First-principles data

crystal	space group	system	method	maximum atom-resolved spin moment [μ_B]
NbMn2Te6	C2/m, No. 12	under biaxial strain of -0.8% in the (010) plane	HSEsol	3.919